First-principles data

We ran r²SCAN on r²SCAN+rVV10 geometries on the reaction Zr-O + HCl → Zr-Cl + H-O of one molecule with one Zr-O bond in amorphous Zr2Al2O7 (lowest found in a search over such bonds) (remark: the same calculation in r2SCAN+rVV10 missed its lab check on reaction energies; a learned potential made the glass; the search is unsure in glasses with a metal; the attacked bond doesn't fully break) and found that its energy of reaction from the separated gas molecule and glass, negative when energetically favored is 0.07 eV.

When the reaction N2H4* → 2 NH2* on Ru(10-15) precovered with 0.6 cymene per nm² (1.69 nm² cell, cymene: p-cymene) is calculated with optB88-vdW//rev-vdW-DF2 (remark: not checked against measurements; the search may have missed a lower arrangement of the layer), the reaction energy for separately adsorbed reactants and products is -2.50 eV.

When *CH3CH2OH → *CH3CH2O + *H on PF3*-precovered Ir(111), 2.9 PF3* nm⁻² (in-plane cell area 1.03 nm²) is calculated with rev-vdW-DF2 (remark: not checked against measurements), the reaction energy for separately adsorbed reactants and products is 0.20 eV.

We ran RPBE//rev-vdW-DF2 on the SiH2I2* → SiH2I* + I* step on Si-terminated t-WSi2(112) at a CO precoverage of 9.6 nm⁻² (in-plane cell area 1.24 nm²) (remark: not checked against measurements; the surface itself rearranges; the layer rearranges into a lower form than its reference; an adsorbed state may be short-lived; the layer has a lower arrangement that the search missed; the search may have missed a lower arrangement of the layer; may include a further rebuilding of the surface; the layer is metastable) and found that its reaction energy for separately adsorbed reactants and products is -1.02 eV.

We ran RPBE//rev-vdW-DF2 on N2H4* + Br* → NH2NH* + HBr* on the Mo/N-terminated β-Mo2N(001) surface (remark: not checked against measurements) and found that its reaction energy for separately adsorbed reactants and products is 1.46 eV.

We ran r²SCAN+rVV10 on the reaction O-InMe2* + O → O-InOMe* + Me (ligand's substitution by a radical; following O-H* + InMe3 → O-InMe2* + CH4; the grafted In is bonded to one O and one OH of the surface) on bixbyite-structure In2O3(111) surface hydroxylated with 3.4 bridge-bonded OH per nm² (A = 1.78 nm² per surface cell) (remark: not checked against measurements) and found that its reaction energy from separated reactants to separated products is -0.65 eV, its energy change from separated reactants to products still adsorbed on the surface is -1.00 eV and its energy needed to release the adsorbed product into the gas phase is 0.35 eV.

When the dissociation of adsorbed SiH2I2 into adsorbed SiH2I and I on Ni/Si-terminated NiSi(111) with 6.9 preadsorbed Cl atoms per nm² (in-plane cell area 1.16 nm²) is calculated with RPBE//rev-vdW-DF2 (remark: not checked against measurements; it may split as it lands), the reaction energy for separately adsorbed reactants and products is 0.56 eV.

We ran r²SCAN+rVV10//rev-vdW-DF2 on the reaction Ti(CH3CH(CH3)O)* + H* → Ti* + CH3CH(CH3)OH* on Si/Ti-terminated C54-TiSi2(131) (axes a < b < c) (remark: this method puts whole depositions too far uphill) and found that its reaction energy for separately adsorbed reactants and products is 1.33 eV.

When the reaction GeH2* → GeH* + H* (decomposition of an adsorbed fragment; the group's H moves to a surface Ge atom that is bonded to its site) bridging neighbouring atoms of two dimers in one row (Ge and Ge) on Ge(001)-(2×1), bare except at the reaction site (A = 2.56 nm² per surface cell) is calculated with r²SCAN+rVV10 (remark: not checked against measurements; the surface rearranged as it relaxed), the reaction energy for forming the product at the most favorable site found is -0.74 eV.

We ran r²SCAN+rVV10 on the reaction Ge-Ge + H2O → Ge-OH + H-Ge of one molecule with one Ge-Ge bond in GeSe (amorphous) (for a typical Ge–Ge bond of 2.47 Å, with 2 Se and 2 Ge neighbors on the attacked atom and 2 Se and 2 Ge on the leaving atom, whose other bonds make angles of 91°, 102° and 151° with this bond) (remark: this method missed its lab check on reaction energies; a learned potential made the glass) and found that its energy of reaction from the separated gas molecule and glass, negative when energetically favored is 1.25 eV.

We ran RPBE//rev-vdW-DF2 on the reaction CH3OH* → CH3O* + H* on Si-terminated HfSi(210) (axes b < c < a) (remark: not checked against measurements) and found that its reaction energy for separately adsorbed reactants and products is -0.60 eV.

When the reaction HCl* → Cl* + H* on Si-terminated PtSi(011) (axes b < a < c) precovered with 6.3 Cl per nm² (in-plane cell area 1.58 nm²) is calculated with optB88-vdW//rev-vdW-DF2 (remark: not checked against measurements; the layer rearranges into a higher form than its reference, and a lower one may exist; the surface itself rearranges), the reaction energy for separately adsorbed reactants and products is -0.11 eV.